DFT results

Crystal & Case & Theory & Remark & Electric quadrupole coupling constant C_Q of the O-17 nucleus [MHz] \\
\hline
amorphous InGaZnO4 of low density (5.53 g/cm³) & O atom (bonded to 1 In, 2 Ga and 1 Zn; 3.34 Å from the defect) at interstitial H (charge +1; as a hydroxyl; nearest metals Ga at 2.3 Å, Zn at 2.6 Å, Zn at 2.7 Å, Ga at 2.9 Å and In at 3.1 Å) & LAK on r2SCAN geometries & such values missed their lab check; a learned potential made the glass & 2.77 \\